DFT results

When Sr₂TeCl₂ in R-3m, No. 166 (lattice parameters set to Sr₂TeBr₂ values) is calculated with rev-vdW-DF2, the elastic constant C33 is 1.60 GPa, the elastic constant C44 is 1.42 GPa and the VRH Poisson's ratio is 0.165.
When intermetallic ScRhSnAl₄ in P4/mmm, No. 123 is calculated with HSE06, the elastic constant C33 is 207.3 GPa, the elastic constant C44 is 36.62 GPa, the VRH Poisson's ratio is 0.283, the isotropic aggregate VP is 5.933 km/s, the S-wave velocity of the polycrystalline material is 3.265 km/s and the θD^el is 414.9 K.
When KBrF₆ (potassium hexafluorobromate) in R-3m, No. 166 is calculated with r2SCAN, the elastic constant C33 is 48.20 GPa, the elastic constant C44 is 7.63 GPa, the VRH Poisson's ratio is 0.305, the isotropic aggregate VP is 3.375 km/s, the S-wave velocity of the polycrystalline material is 1.787 km/s and the θD^el is 241.8 K.
When CsClF in I4/mmm is calculated with BEEF-vdW, the elastic constant C33 is 36.12 GPa, the elastic constant C44 is 3.74 GPa, the VRH Poisson's ratio is 0.324, the isotropic aggregate VP is 2.695 km/s, the S-wave velocity of the polycrystalline material is 1.374 km/s and the θD^el is 145.2 K.
When barium silver indium silicide (Ba₂Ag₄InSi₃) in P-4m2, No. 115 is calculated with PBEsol, the elastic constant C33 is 106.1 GPa, the elastic constant C44 is 40.52 GPa, the VRH Poisson's ratio is 0.296, the isotropic aggregate VP is 4.106 km/s, the S-wave velocity of the polycrystalline material is 2.208 km/s and the θD^el is 261.4 K.
When Nb8In in I4/mmm is calculated with r2SCAN, the elastic constant C33 is 239.6 GPa, the elastic constant C44 is 48.21 GPa, the VRH Poisson's ratio is 0.394, the isotropic aggregate VP is 4.982 km/s, the S-wave velocity of the polycrystalline material is 2.088 km/s and the θD^el is 266.0 K.
When Ti₂N₂Te in P-3m1, No. 164 is calculated with r2SCAN, the elastic constant C33 is 179.3 GPa, the elastic constant C44 is 69.89 GPa, the VRH Poisson's ratio is 0.289, the isotropic aggregate VP is 6.032 km/s, the S-wave velocity of the polycrystalline material is 3.283 km/s and the θD^el is 449.1 K.
We ran PBEsol on CsNO2 in P3121 and found that its elastic constant C33 is 28.89 GPa, its elastic constant C44 is 6.07 GPa, its VRH Poisson's ratio is 0.313, its isotropic aggregate VP is 2.682 km/s, its S-wave velocity of the polycrystalline material is 1.399 km/s and its θD^el is 172.9 K.
When intermetallic Pd₂NiSn in P4/nmm, No. 129 is calculated with PBEsol, the elastic constant C33 is 212.3 GPa, the elastic constant C44 is 77.00 GPa, the VRH Poisson's ratio is 0.369, the isotropic aggregate VP is 4.767 km/s, the S-wave velocity of the polycrystalline material is 2.171 km/s and the θD^el is 297.9 K.
We ran PBEsol on rhodium zinc phosphide (Rh₄Zn₃P) in I4/mmm, No. 139 and found that its elastic constant C33 is 289.3 GPa, its elastic constant C44 is 58.06 GPa, its VRH Poisson's ratio is 0.351, its isotropic aggregate VP is 5.462 km/s, its S-wave velocity of the polycrystalline material is 2.619 km/s and its θD^el is 374.3 K.
We ran SG4 on Mg3AlB8 in P6/mmm and found that its elastic constant C33 is 311.9 GPa, its elastic constant C44 is 64.31 GPa, its VRH Poisson's ratio is 0.194, its isotropic aggregate VP is 10.89 km/s, its S-wave velocity of the polycrystalline material is 6.707 km/s and its θD^el is 1054 K.
We ran PBEsol on CdMg3Se4 in I-42m and found that its elastic constant C33 is 60.15 GPa, its elastic constant C44 is 22.05 GPa, its VRH Poisson's ratio is 0.360, its isotropic aggregate VP is 4.200 km/s, its S-wave velocity of the polycrystalline material is 1.962 km/s and its θD^el is 220.2 K.